Simulation summary

We ran optB88-vdW//rev-vdW-DF2 on COH adsorbed on Ni/Si-terminated NiSi(010) (axes b < a < c) (remark: the same calculation in rev-vdW-DF2 missed its lab check) and found that its formation energy w.r.t. CH₄(g) + H₂O(g) + H₂(g) is 1.76 eV. When the reaction Al* + 3 F* + 2 Ga(NMe2)3(g) → Al vacancy + AlF(NMe2)2(g) + 2 GaF(NMe2)2(g) at a top Al atom (originally bonded to 5 F) on α-AlF₃(011̄2), five-coordinated site (simulation cell with a 1.92 nm² cross-section parallel to the surface) is calculated with rev-vdW-DF2//r²SCAN+rVV10 (remark: r2SCAN+rVV10 missed its lab check on which materials etch), the net reaction energy per atom removed is 5.28 eV. We ran rev-vdW-DF2 on TiI₄ adsorbed on the Al-terminated Al₃Ti(110) surface (remark: this method missed its lab check on binding energies) and found that its harmonic free energy of adsorption at 10 Pa and 200 °C is -1.05 eV, its harmonic free energy of adsorption at 10 Pa and 300 °C is -0.77 eV and its harmonic free energy of adsorption at 10 Pa and 400 °C is -0.50 eV. When the reaction Hf* + 2 BF3(g) → [2 B in Hf's place, with 2 F adsorbed]* + HfF4(g) at a top Hf atom (originally bonded to 6 O) on uncovered monoclinic HfO₂ (1̄11) (simulation cell with a 1.31 nm² cross-section parallel to the surface) is calculated with r²SCAN+rVV10 (remark: not checked against measurements), the conversion energy ΔE_conv is -1.99 eV. We ran r²SCAN+rVV10 on CO substituting for Se in freestanding monolayer 2H-MoSe₂ and found that its thermodynamically stable charge state with the Fermi level at mid-gap is 0.00 e. We ran B2GP-PLYP-D3(BJ)//ωB97X-D3(BJ) on gaseous HfCp2F (name: bis(cyclopentadienyl)fluorohafnium) (remark: not checked against measurements) and found that its vertical ionisation energy (VIE) is 5.81 eV, its adiabatic IP is 5.78 eV, its EA_ad is 0.24 eV and its vertical detachment energy of the anion is 0.32 eV. We ran r²SCAN ΔSCF on r²SCAN+rVV10 geometries on a Ge atom (bonded to 2 Cl, and to O of the surface) of intact adsorbed GeCl2 on hydroxylated α-Al2O3(0001), with 15.3 bridging OH per nm² (coverage 0.73 per nm²) (remark: its lab check passed, but had no case like this; a 3p hole stands in for the 3d one) and found that its binding energy E_b of the germanium 3d5/2 level with respect to the vacuum level of the surface without adsorbates (calibrated to one measured line) is 35.32 eV. We ran r²SCAN+rVV10//rev-vdW-DF2 on CH3NH adsorbed on Mo/N-terminated β-Mo2N(001) (remark: the same calculation in rev-vdW-DF2 missed its lab check) and found that its formation energy w.r.t. CH₄(g) + NH₃(g) + H₂(g) is -0.14 eV. We ran scalar-relativistic r²SCAN on the sodium–palladium neutral-atom pair in isolation (lowest-energy state found, separate α and β spatial orbitals) and found that its N↑ − N↓ at 0.2 Å separation is 3, its N↑ − N↓ at 0.25 Å separation is 3, its N↑ − N↓ at 0.3 Å separation is 3, its N↑ − N↓ at 0.35 Å separation is 3, its N↑ − N↓ at 0.4 Å separation is 1 and its N↑ − N↓ at 0.45 Å separation is 1. When the reaction BO* → B* + O* on Ni-terminated δ-Ni2Si(100) (axes b < a < c) is calculated with rev-vdW-DF2 (remark: not checked against measurements), the energy of reaction with all species adsorbed separately is 1.42 eV. We ran rev-vdW-DF2 on cyclo[CCH2CH2CHCHCH2CH2CH] adsorbed on Ir(111) precovered with 3.9 C per nm² (1.03 nm² of surface per periodic cell) (remark: the layer rearranges into a higher form than its reference, and a lower one may exist; the search may have missed a lower arrangement of the layer) and found that its shortest C–Ir bond length between adsorbate and surface is 2.06 angstrom and its longest C–C bond in the adsorbed species is 1.55 angstrom. We ran ωB97M-V//PBE0-D3(BJ) on the gas-phase reaction Y(NEt2)3 → YH(NEt2)2 + EtN=CHMe (remark: not checked against measurements; the saddle lies below the separated products) and found that its enthalpy of activation, ΔH‡, at T = 298 K for one step is 90.4 kJ mol⁻¹, its single-step barrier height in Gibbs free energy at 298 K and 1 bar is 89 kJ mol⁻¹, its single-step barrier height in Gibbs free energy at 500 K and 1 bar is 87 kJ mol⁻¹ and its single-step barrier height in Gibbs free energy at 700 K and 1 bar is 86 kJ mol⁻¹. We ran HSE06 ΔSCF on r²SCAN+rVV10 geometries on a Hf atom (in C12H30HfN3; bonded to 3 N, and to Si of the surface) of the adsorbed product of the step Si-H* + Hf(NEt2)4 → Si-Hf(NEt2)3* + HNEt2 on hydrogen-passivated Si(100)-2×1 surface with a single H on every dimer atom (adsorption density 0.85 nm⁻²) (remark: its lab check passed, but had no case like this; its calibration, in a metal, may not carry over; the product may have lower forms; less sure for a transition metal in a compound) and found that its binding energy E_b of the hafnium 4f7/2 level with respect to the vacuum level of the surface without adsorbates (calibrated to one measured line) is 20.04 eV. When the gas-phase abstraction Ru(C6H6)(chd) + OH → Ru(cyclo[CH2CHCHCHCHCH])(C6H6) + H2O (chd: 1,3-cyclohexadiene) is calculated with PBE0-D3(BJ)//ωB97X-D3(BJ) (remark: the same calculation in ωB97M-V missed its lab check on transition metals' reaction enthalpies), the molar reaction enthalpy Δ_rH at T = 298 K is -130.5 kJ mol⁻¹. When an O atom (bonded to 3 In; to 3 In and 1 Ga without the defect; 3.36 Å from the defect) at an O vacancy (charge 0; the missing O was bonded to 1 In and 2 Ga; nearest metals Ga at 1.7 Å, Ga at 1.7 Å, In at 2.5 Å, In at 2.9 Å and Ga at 3.2 Å) in amorphous indium gallium oxide with an atomic In:Ga ratio of 1:1 is calculated with r2SCAN meta-GGA (remark: such values missed their lab check; a learned potential made the glass), the oxygen-17 quadrupolar coupling C_Q is 5.30 MHz and the electric field gradient asymmetry parameter is 0.23. When Cu substituting for Al at the Σ5 (310)[001] symmetric tilt grain boundary in CsCl-type RuAl (one solute atom per 0.84 nm²) is calculated with DFT (PBEsol) (remark: not checked against measurements), the effect of solute on work of separation, per solute atom, Rice-Wang (positive = cohesion-enhancing, negative = embrittling), without solute rearrangement to other surface sites is 0.34 eV.